Compound  Symmetry  Case  Method  Result
SnGeSe$_{4}$  -  nanosheet  HSE06+D3(BJ)  calculated smallest valence-to-conduction band gap at the same k-point 1.015 eV
TaVS$_{5}$  I4mm  at 1 GPa  PET-OMat-S (machine-learned potential)  cell volume per atom 31.5 Å³/atom
ScBN$_{2}$  I4$_{1}$/amd  at 5 GPa  DFT (PBE)  enthalpy relative to the P3m1 phase -95.76 meV per atom
WSSe  R3m  -  PBE+D3(BJ)  cell volume per atom 18.6 Å³/atom